orthorhombic ordered CdTe0.25Se0.75 [Pmm2]; phonons at Γ and the response to a field (r²SCAN+rVV10); static permittivity, as AMSET was given it 10.2; polar phonon's effective energy 24 meV
monoclinic BiNbO4 [C2/c]; r²SCAN; bulk modulus 138 GPa
monoclinic VP2O7 [P2_1/c]; r²SCAN (remark: the magnetic order is undecided); largest atomic moment 0.79 μB; magnetisation 0.08 T; lead of parallel spins over the best other order -5 meV per magnetic atom
monoclinic IrAl4 [C2/m]; r²SCAN, from the Fermi surface; mean plasma frequency 4.44 eV
IrSi3As3 [Cm]; r²SCAN, Reuss's bound at 300 K; Reuss bulk modulus at 300 K by r2SCAN 117.6 GPa
triclinic Cs3KSnO4 [P-1]; r²SCAN; volume 25 Å³/atom
tetragonal Bi8SiF6 [P422], (112)-oriented surface; r²SCAN; surface energy 0.1 J/m2
hexagonal SnPo [P6_3/mmc]; r²SCAN+rVV10; bulk modulus 42 GPa
orthorhombic BaCaLa2O2F6 [Pmma]; r²SCAN; density 5.11 g/cm³; energy above competing phases 31 meV/atom; cohesive energy 6.07 eV/atom
Sc3HfTiN5 [R3m]; r²SCAN; net moment 0.0 μB/atom
rhombohedral Nb3Mo4 [R-3m]; r²SCAN; net moment 0.0 μB/atom
orthorhombic La2ZnO4 [Pnma]; r²SCAN; bulk modulus 94 GPa
rhombohedral LuSbTe3 [R-3m]; r²SCAN+rVV10; bulk modulus 28 GPa
rhombohedral GeTe; G0W0@r²SCAN (with r²SCAN's spin-orbit coupling added); theoretical least direct gap by G0W0 with spin-orbit coupling 0.92 eV; theoretical excess of the least direct gap over the band gap by G0W0 with spin-orbit coupling 0.29 eV
tetragonal Mn3AsN [P-4m2]; r²SCAN; bulk modulus 93 GPa
trigonal K2F [P-3m1]; r²SCAN; shear modulus 4 GPa; Young's modulus 10 GPa
hexagonal Ti5In3 [P6_3/mcm], (10-10)-oriented surface; r²SCAN; surface energy 1.3 J/m2
orthorhombic Fe2Al2SiB6 [Cmmm]; GGA-PBEsol; volume 8 Å³/atom
trigonal Ti6Sb2O [P-3m1]; r²SCAN; net moment 0.0 μB/atom
tetragonal Si3As4 [I-42m], (110)-oriented surface; r²SCAN+rVV10; surface energy 0.9 J/m2
cubic CsSrAsO3 [P2_13]; r²SCAN; net moment 0.0 μB/atom
PbBrCl [Pnma]; DD-r²SCANH with spin-orbit coupling; excess of the least direct gap over the band gap by DD-r2SCANH 0.17 eV
Na3Li3Al2H12 [Ia-3d], temperature: 300; Boltzmann equation in PET-MAD, on a structure that the potential relaxed and DFT didn't; share of the lattice thermal conductivity that is tunnelling between modes at 300 K by the Boltzmann equation in a learned potential 20.23 %; share of the heat-carrying phonons' scattering that is by four-phonon collisions at 300 K by the Boltzmann equation in a learned potential 5.6 %; free path beyond which half of the heat is carried at 300 K by the Boltzmann equation in a learned potential 33.8 nm; lattice thermal conductivity along a at 300 K by the Boltzmann equation in a learned potential 3.17 W/(m K); lattice thermal conductivity along b at 300 K by the Boltzmann equation in a learned potential 3.17 W/(m K); lattice thermal conductivity along c at 300 K by the Boltzmann equation in a learned potential 3.17 W/(m K)
tetragonal HfTaCo [P4/mbm], (101)-oriented surface, spin polarisation off; r²SCAN; surface energy 2.4 J/m2